Within DFT-r2SCAN, rhombohedral Sc3VO6 [R3] is found to have a R(589 nm) of 16.96 %, an index of refraction at 589 nm of 2.399 and an index of refraction at 193 nm of 2.572.
Cd3SbBr3 [Pm-3m] (-2.4% biaxial strain in the (111) plane) was studied in DFT-PBEsol, where its R(589 nm) equals 29.24 %, its index of refraction at 589 nm equals 2.887, its optical extinction coefficient at a wavelength of 589 nm equals 1.101, its index of refraction at 193 nm equals 1.428 and its optical extinction coefficient at a wavelength of 193 nm equals 1.285.
tetragonal HfTiRhCu3 [P4mm] was studied in DFT-PBEsol, where its R(589 nm) equals 52.09 %, its index of refraction at 589 nm equals 3.918, its optical extinction coefficient at a wavelength of 589 nm equals 2.919, its index of refraction at 193 nm equals 1.252 and its optical extinction coefficient at a wavelength of 193 nm equals 2.362.
orthorhombic Zr2Al3 [Fdd2] (-3% equibiaxial strain in (001), other strain components zero) was studied in DFT-r2SCAN, where its R(589 nm) equals 50.70 %, its index of refraction at 589 nm equals 3.482, its optical extinction coefficient at a wavelength of 589 nm equals 2.857, its index of refraction at 193 nm equals 1.842 and its optical extinction coefficient at a wavelength of 193 nm equals 2.677.
cubic TlYbF3 [Pm-3m] was studied in HSE06+BSE, where its R(589 nm) equals 9.948 % and its index of refraction at 589 nm equals 1.921.
D022 VAl3 [I4/mmm] (+2.4% shear strain between [100] and [001]) was studied in DFT-PBEsol, where its R(589 nm) equals 54.32 %, its index of refraction at 589 nm equals 5.059, its optical extinction coefficient at a wavelength of 589 nm equals 2.755, its index of refraction at 193 nm equals 0.816 and its optical extinction coefficient at a wavelength of 193 nm equals 3.072.
NiPdSi2 [P4mm] was studied in DFT-r2SCAN, where its R(589 nm) equals 51.95 %, its index of refraction at 589 nm equals 3.478, its optical extinction coefficient at a wavelength of 589 nm equals 2.983, its index of refraction at 193 nm equals 1.669 and its optical extinction coefficient at a wavelength of 193 nm equals 2.349.
Within BEEF-vdW, tetragonal K2BaPtO4 [I-4m2] (+2% isotropic strain within the (001) plane) is found to have a R(589 nm) of 9.903 %, an index of refraction at 589 nm of 1.738, an optical extinction coefficient at a wavelength of 589 nm of 0.469, an index of refraction at 193 nm of 1.889 and an optical extinction coefficient at a wavelength of 193 nm of 1.672.
tetragonal Ru4Pd4Ni [I4/mmm] was studied in TASK, where its R(589 nm) equals 77.71 %, its index of refraction at 589 nm equals 2.765, its optical extinction coefficient at a wavelength of 589 nm equals 5.954, its index of refraction at 193 nm equals 0.857 and its optical extinction coefficient at a wavelength of 193 nm equals 2.191.
trigonal Cu7Si2 [P-3m1] was studied in r2SCAN-L, where its R(589 nm) equals 44.66 %, its index of refraction at 589 nm equals 2.450, its optical extinction coefficient at a wavelength of 589 nm equals 2.409, its index of refraction at 193 nm equals 1.608 and its optical extinction coefficient at a wavelength of 193 nm equals 2.026.
Within DFT-PBEsol, tetragonal dimolybdenum nitride (uniaxially strained by +0.8% along [110]) is found to have a R(589 nm) of 58.05 %, an index of refraction at 589 nm of 4.461, an optical extinction coefficient at a wavelength of 589 nm of 3.565, an index of refraction at 193 nm of 1.416 and an optical extinction coefficient at a wavelength of 193 nm of 2.550.
Within DFT-PBEsol, TiNi4Cu [F-43m] (at 10 GPa) is found to have a R(589 nm) of 61.96 %, an index of refraction at 589 nm of 2.799, an optical extinction coefficient at a wavelength of 589 nm of 3.872, an index of refraction at 193 nm of 0.792 and an optical extinction coefficient at a wavelength of 193 nm of 2.018.
orthorhombic HNiS2 [Pmn2_1] (in the HRhS2 lattice) was studied in r2SCAN+D3(BJ), where its R(589 nm) equals 37.78 %, its index of refraction at 589 nm equals 2.550, its optical extinction coefficient at a wavelength of 589 nm equals 1.947, its index of refraction at 193 nm equals 1.664 and its optical extinction coefficient at a wavelength of 193 nm equals 0.753.
Within DFT-r2SCAN, monoclinic ZrTi3Co2Pb2 [Pm] is found to have a R(589 nm) of 52.77 %, an index of refraction at 589 nm of 3.605, an index of refraction at 193 nm of 1.311 and an optical extinction coefficient at a wavelength of 193 nm of 2.405.
tetragonal Pd12AuPb3 [P4/mmm] was studied in AM05, where its R(589 nm) equals 65.22 %, its index of refraction at 589 nm equals 3.013, its optical extinction coefficient at a wavelength of 589 nm equals 4.307, its index of refraction at 193 nm equals 1.252 and its optical extinction coefficient at a wavelength of 193 nm equals 1.674.
gold (-1.5% isotropic strain within the (111) plane) was studied in DFT-r2SCAN (remark: doubtful: two programs disagree under PBEsol), where its R(589 nm) equals 73.07 %, its index of refraction at 589 nm equals 0.678, its optical extinction coefficient at a wavelength of 589 nm equals 2.693 and its index of refraction at 193 nm equals 1.652. Experiment gives unstrained Au (Fm-3m) a refractive index of 0.19 (at 800 nm).
trigonal In4Bi [P-3m1] was studied in r2SCAN+D3(BJ), where its R(589 nm) equals 85.49 %, its index of refraction at 589 nm equals 1.672, its optical extinction coefficient at a wavelength of 589 nm equals 6.241, its index of refraction at 193 nm equals 0.161 and its optical extinction coefficient at a wavelength of 193 nm equals 1.909.
Within DFT-r2SCAN, tetragonal PtCo3Al4 [P4/mmm] (uniaxial strain ∥ [110]: +1.5%, transverse dimensions constant) is found to have a R(589 nm) of 45.60 %, an index of refraction at 589 nm of 2.562, an optical extinction coefficient at a wavelength of 589 nm of 2.480, an index of refraction at 193 nm of 2.326 and an optical extinction coefficient at a wavelength of 193 nm of 2.236.
tetragonal Ir3Al [I4/mcm] was studied in DFT-PBEsol, where its R(589 nm) equals 57.88 %, its index of refraction at 589 nm equals 4.033, its optical extinction coefficient at a wavelength of 589 nm equals 3.601, its index of refraction at 193 nm equals 1.747 and its optical extinction coefficient at a wavelength of 193 nm equals 1.949.
Within revTPSS, cubic Sr2HgGe [Pm-3m] (remark: doubtful) is found to have a R(589 nm) of 54.21 %, an index of refraction at 589 nm of 1.821, an optical extinction coefficient at a wavelength of 589 nm of 2.820 and an optical extinction coefficient at a wavelength of 193 nm of 1.489.
Within SCAN, cubic dimagnesium iron hexahydride [Fm-3m] is found to have a R(589 nm) of 15.66 %, an index of refraction at 589 nm of 2.310, an optical extinction coefficient at a wavelength of 589 nm of 0.000, an index of refraction at 193 nm of 2.723 and an optical extinction coefficient at a wavelength of 193 nm of 1.490.
tetragonal InSc2CSn [P4/mmm] was studied in AM05, where its R(589 nm) equals 55.54 %, its index of refraction at 589 nm equals 3.414, its optical extinction coefficient at a wavelength of 589 nm equals 3.352, its index of refraction at 193 nm equals 1.213 and its optical extinction coefficient at a wavelength of 193 nm equals 2.034.
tetragonal W6CoMn2Ni3 [P4mm] was studied in DFT-PBEsol, where its R(589 nm) equals 62.65 %, its index of refraction at 589 nm equals 3.535, its optical extinction coefficient at a wavelength of 589 nm equals 4.158, its index of refraction at 193 nm equals 0.814 and its optical extinction coefficient at a wavelength of 193 nm equals 2.778.
tetragonal CdZn3O4 [P-4m2] (-2.25% isotropic strain within the (001) plane) was studied in DFT-PBEsol, where its R(589 nm) equals 14.43 %, its index of refraction at 589 nm equals 2.064, its optical extinction coefficient at a wavelength of 589 nm equals 0.510, its index of refraction at 193 nm equals 2.010, its optical extinction coefficient at a wavelength of 193 nm equals 0.576 and its lowest photon energy hν with α ≥ 10 μm⁻¹ equals 1.592 eV.